DFT results

| Crystal | Space group | System | Functional | Remark | Result | lab value |
|---|---|---|---|---|---|---|
| SnAg2BeSe4 | I-42m, No. 121 | biaxial ε∥ = +1%, (001) plane | DFT-r2SCAN | - | strain component in the direction normal to (001) -1.125 % | - |
| Co4RuNb | F-43m, No. 216 | biaxial ε∥ = +1.5%, (111) plane | DFT-PBEsol | - | DOS within ~0.2 eV of EF 1.330 states/eV per atom; spin polarization near the Fermi level -43.65 %; maximum site-projected spin moment 1.434 μ_B; MAE (positive for easy axis) -0.026 meV/atom; MAE density (easy axis if positive) -0.349 MJ/m³; mL (most magnetic element) 0.067 μ_B | - |
| ordered LaScHf0.5Zr0.5Pt2 | C222, No. 21 | - | rev-vdW-DF2 | - | DOS within ~0.2 eV of EF 0.839 states/eV per atom | - |
| EuLi2GeS4 | I-42m, No. 121 | biaxial ε∥ = -0.75%, (100) plane | DFT-r2SCAN | - | net magnetization 0.88 μ_B/atom | - |
| alpha-nickel molybdate | - | biaxial ε∥ = +0.8%, (100) plane | PBEsol+DMFT | - | calculated band gap Eg 3.12 eV | unstrained NiMoO4 (C2/m): band gap 2.0 eV |
| CuV | P4/mmm, No. 123 | - | DFT-HSE06 | - | calculated band gap Eg 0.00 eV | - |
| Hf2ZrTiO8 | C2/m | +1.5% biaxial strain in the (001) plane, other dimensions held | evGW0@r²SCAN | - | calculated minimum vertical band gap 4.655 eV | - |
| PoCl2 | P4/mmm | started as P4/mmm | PET-MAD-S 1.6 (machine-learned potential) | without LO-TO splitting | maximum zone-center phonon frequency (no LO-TO splitting) 175 cm^-1 | - |
| Ga5Al2As4Bi3 | R3m, No. 160 | - | PET-OMAD-S (machine-learned potential) | without LO-TO splitting | maximum zone-center phonon frequency (no LO-TO splitting) 337 cm^-1 | - |
| VTaZr2Ge2 | Immm, No. 71 | - | HSEsol+SOC | - | volume per atom 17.2 A^3/atom | - |
| D023 Pd3Mn | - | biaxial ε∥ = +2%, (100) plane | MGGAC | - | net magnetization 1.26 μ_B/atom | - |
| CrLiCs2H6 | P-3m1, No. 164 | spin-polarized, FM | vdW-DF2 | - | net magnetization 0.30 μ_B/atom | - |
| Sn2Rh2YMg | P-3m1, No. 164 | in the unit cell of MgYRh2Ge2 | DFT-HSE06 | - | DOS within ~0.2 eV of EF 0.319 states/eV per atom; Voigt–Reuss–Hill shear modulus 65.80 GPa; Young's modulus (Voigt–Reuss–Hill average) 175.0 GPa; stiffness matrix element C11 315.9 GPa; stiffness matrix element C12 153.9 GPa; stiffness matrix element C13 126.3 GPa | - |
| Mg3Be3SeTe5 | P3m1, No. 156 | - | MACE-MPA-0 (machine-learned potential) | - | E_form -0.64 eV/atom | - |
| Bi3LiO8 | C2/m, No. 12 | - | AM05 | doubtful: it includes the strain energy of another functional's geometry | E_form -0.72 eV/atom | - |
| Lu3CuO6 | P-1 | +3% uniaxial strain along [010] | PBEsol+DMFT | - | calculated band gap Eg 1.19 eV | - |
| SnVSe3Te | Cm, No. 8 | in the unit cell of VPtSe3Te | rev-vdW-DF2 | - | net magnetization 0.17 μ_B/atom | - |
| Cu3Sc3SeS5 | P31m, No. 157 | - | DFT-HSE06 | - | E_form -1.48 eV/atom | - |
| Zr3Mg5 | I4/mmm, No. 139 | - | DFT-HSE06 | - | E_form 0.11 eV/atom | - |
| In2Ce2La | Imm2, No. 44 | -0.8% uniaxial deformation along [100] | DFT-PBEsol | - | net magnetization 0.24 μ_B/atom | - |
| ErSH | P-6m2 | - | DFT-HSE06 | - | maximum site-projected spin moment 2.967 μ_B | - |
| Be4FeSi | F-43m | - | PET-OMat-S (machine-learned potential) | - | E_form -0.25 eV/atom | - |
| MnCuKCl6 | P312, No. 149 | - | DFT-PBEsol | doubtful | lowest Γ-point phonon frequency excluding acoustic modes (imaginary reported as negative) 28.04 cm^-1 | - |
| AuNa3Te2 | I4132, No. 214 | under uniaxial strain of +3.6% in the [111] direction, other dimensions fixed | GLLB-SC | - | calculated minimum vertical band gap 3.835 eV | - |